Computed values

Hg2PoTe in P4/mmm, +1% uniaxial strain along [110] by HSE12 → lowest zone-centre optic mode frequency (negative when imaginary) 17.21 cm^-1
Cs4CdIn2Cl12 in R-3m by PET-OMAD-S (machine-learned potential) → lowest zone-centre optic mode frequency (negative when imaginary) 30.35 cm^-1
ScAuSn in P-6m2 by PET-MAD-S 1.6 (machine-learned potential) → lowest zone-centre optic mode frequency (negative when imaginary) 35.32 cm^-1
ZrTiPd2Cu2Al2 in P-4m2 by SevenNet-l3i5 (machine-learned potential) → lowest zone-centre optic mode frequency (negative when imaginary) -31.16 cm^-1
MgNi6Ga in P4/mmm by MACE-MPA-0 (machine-learned potential) → lowest zone-centre optic mode frequency (negative when imaginary) 125.7 cm^-1
Y2SnGeO7 in Cm by MACE-MPA-0 (machine-learned potential) → lowest zone-centre optic mode frequency (negative when imaginary) 80.53 cm^-1
HfCuIn in P-62m by SevenNet-0 (machine-learned potential) (remark: doubtful: it relaxed to a cell whose proportions differ from the given one's by over 8%) → lowest zone-centre optic mode frequency (negative when imaginary) 39.77 cm^-1
ZrTaFe7 in Cm by MACE-MPA-0 (machine-learned potential) → lowest zone-centre optic mode frequency (negative when imaginary) 84.04 cm^-1
Mo4Al in I4/m by PBEsol → lowest zone-centre optic mode frequency (negative when imaginary) 183.4 cm^-1
FePd2PtNi4 in Pmmm by PBEsol → lowest zone-centre optic mode frequency (negative when imaginary) 102.8 cm^-1
C4H10O in P1, at 1.5 GPa by rVV10 → lowest zone-centre optic mode frequency (negative when imaginary) 71.16 cm^-1
Sr3PbH2 in Cmcm by SevenNet-l3i5 (machine-learned potential) (remark: doubtful: it relaxed to a cell whose proportions differ from the given one's by over 8%) → lowest zone-centre optic mode frequency (negative when imaginary) 36.68 cm^-1
CoPt2Cu2Al in Fmm2 by EAM (force field) (remark: doubtful: it relaxed to a cell whose proportions differ from the given one's by over 8%) → lowest zone-centre optic mode frequency (negative when imaginary) 27.92 cm^-1
SrMg2Ag2 in I4/mmm by PBEsol → lowest zone-centre optic mode frequency (negative when imaginary) 82.86 cm^-1
C26H10N4 in P-1, at 6 GPa by r²SCAN+D3(BJ) → lowest zone-centre optic mode frequency (negative when imaginary) 59.84 cm^-1
ZrV2C2 in Immm by PBEsol → lowest zone-centre optic mode frequency (negative when imaginary) 187.5 cm^-1
ZrPd2O6 in P-31m by PBEsol → lowest zone-centre optic mode frequency (negative when imaginary) 194.6 cm^-1
C2Sb2O6S2 in C2/c, at 6 GPa by HSE06+D3(BJ) → lowest zone-centre optic mode frequency (negative when imaginary) -62.28 cm^-1
Sb3Ga2N5 in I-4m2 by PBEsol → lowest zone-centre optic mode frequency (negative when imaginary) -34.69 cm^-1
MgScAlTe4 in I-4 by PET-OMAD-S (machine-learned potential) → lowest zone-centre optic mode frequency (negative when imaginary) 49.91 cm^-1
Bi4Ga4Se8TeS3 in Pm by PET-MAD-S 1.6+D3(BJ) (machine-learned potential) → lowest zone-centre optic mode frequency (negative when imaginary) 17.62 cm^-1
Y6Rh2Al5ZnGe4 in Amm2 by SevenNet-l3i5 (machine-learned potential) → lowest zone-centre optic mode frequency (negative when imaginary) 88.84 cm^-1
Sn3SeTe2 in P-3m1 by AM05 → lowest zone-centre optic mode frequency (negative when imaginary) 20.16 cm^-1
AuRh7 in Fm-3m by HSE06 → lowest zone-centre optic mode frequency (negative when imaginary) 103.1 cm^-1
BaMoSe4 in I4_1/a by PBEsol → lowest zone-centre optic mode frequency (negative when imaginary) -29.88 cm^-1
carbon oxysulfide in R3m, at 0.5 GPa by rVV10 → lowest zone-centre optic mode frequency (negative when imaginary) 116.6 cm^-1
Hf3Cu in P4/mmm by HSE06 → lowest zone-centre optic mode frequency (negative when imaginary) 80.69 cm^-1
NbRu2Co in Pmm2 by PBEsol → lowest zone-centre optic mode frequency (negative when imaginary) 132.7 cm^-1
Cs2HfF4I2 in I4/mmm by LDA → lowest zone-centre optic mode frequency (negative when imaginary) -45.30 cm^-1
Nb8CuNi3 in C2/m by MACE-MPA-0 (machine-learned potential) → lowest zone-centre optic mode frequency (negative when imaginary) 72.68 cm^-1
BiAt3 in R-3 by r²SCAN+D3(BJ) → lowest zone-centre optic mode frequency (negative when imaginary) 27.02 cm^-1
TiVB6 in Cm by PBEsol → lowest zone-centre optic mode frequency (negative when imaginary) 330.4 cm^-1